With r2SCAN+rVV10, we obtain for the 180° domain wall on (010) in polar orthorhombic (Pca21) HfO2 (with the tetragonal pattern reversed and the polar layers in register, which is locally Pbca, strained across the polar axis by -3% along a and 0% along b) an average bond length of Hf in the domain interior of 2.129 Å, a d_mean(Hf) at the domain wall of 2.127 Å and a mean Hf bond length at the transition state for domain-wall motion of 2.117 Å.